First-principles data

[WC] Ba₂MgS₂I₂(100) slab (space group I4/mmm, No. 139), t_film = 7.4 Å: CBM depth below vacuum = 2.07 eV
[WC] pyrite-type SiN₂(001) slab, t_film = 11.1 Å: CBM depth below vacuum = 2.57 eV
[DFT-HSE06] TlCO₂H, film with its surfaces parallel to the (001) planes, ≈9-Å-thick layer: CBM depth below vacuum = 2.88 eV
[DFT-r2SCAN] Ba₂CoB₂O₆(100) slab (space group C2/m, No. 12), t_film = 12.5 Å (remark: not the ground state): CBM depth below vacuum = 1.76 eV
[r²SCAN+D3(BJ)] BiSBr (bismuth thiobromide) (space group P2₁/m, No. 11), free-standing 2D crystal, 1-layer: CBM depth below vacuum = 4.77 eV
[PBEsol+D3(BJ)] RbAu₂PSe₄(010) slab (space group I222, No. 23), t_film = 12.0 Å: CBM depth below vacuum = 3.40 eV
[vdW-DF3-opt2] GaAl₄As₅(100) slab (space group I4̄m2, No. 119), t_film = 6.0 Å: CBM depth below vacuum = 5.11 eV
[DFT-HSE06] LiVSi₂O₆(001) slab (space group C2/c, No. 15), t_film = 9.9 Å: CBM depth below vacuum = 4.30 eV